Simulation summary

[r²SCAN+rVV10] B₂SF₄ (space group C2, #5): ΔHf = -2.4 eV per atom
[r²SCAN+rVV10] TlCd₅O(OH)₆F₅(010) (space group Pm, #6): specific surface energy = 1.1 J/m2
[r²SCAN] Cr6C (space group Cmcm): computed bandgap energy = 0.0 eV
[HSE06] InMo₃S₃ (space group P6₃/m, #176): computed bandgap energy = 0.0 eV
[r²SCAN+rVV10] Cu₂RuTe₃ (space group R3̄m, #166): magnetic moment per atom = 0.0 μ_B/atom
[PBEsol+DMFT at 600 K with a fixed double counting] MnBe3 (space group P-4m2): magnetic-ion share of the DMFT DOS at the gap edge where that share is smaller (0 if gapless or if a wide band sets the gap) = 0.00 %, DMFT lasting moment m averaged over the Mn sites = 1.39 μ_B
[BEEF-vdW against the same mixture relaxed again] FeCoGe₂ (space group P6/mmm, #191), compare: mixture: formation energy from competing phases (BEEF-vdW) = 2 meV per atom
[r²SCAN] NbMo₆S₈ (space group R3̄, #148): ΔHf = -0.8 eV per atom
[r²SCAN+rVV10] LiZn₂ScS₄ (space group P3m1, #156): ΔHf = -1.4 eV per atom
[r²SCAN+rVV10] PtV₂Te₃ (space group P3m1, #156): maximum local moment m_max = 2.51 μ_B, spontaneous magnetization = 0.00 T, modulus of the electron spin polarization P(EF) = 7 %, FM stabilisation energy against the most favourable competing order = -136 meV per magnetic atom
[r²SCAN] Ba₄Mn₂TaSbO₁₁F (space group Cmc2₁, #36): average volume per atom = 14 A^3/atom
[r²SCAN] Cs₄PtAu₂ (space group I4̄2d, #122): magnetic moment per atom = 0.0 μ_B/atom